Task: estimate the ωB97M-V/SMD//B3LYP-D4 with no outer waters result for [Ca(C<sub>2</sub>H<sub>3</sub>O<sub>2</sub>)(OH)(H<sub>2</sub>O)<sub>4</sub>](aq) (distorted capped octahedral, singlet, ligand bound by 2 carboxyl O; ligand, in any protonation state: acetate).
Answer: IAO partial charge of Ca 1.76 e, IAO group charge of OAc -0.91 e, mean IAO charge of the aqua ligands -0.02 e, IAO partial charge of the OH ligand -0.77 e and IAO charge on the most positive H 0.430 e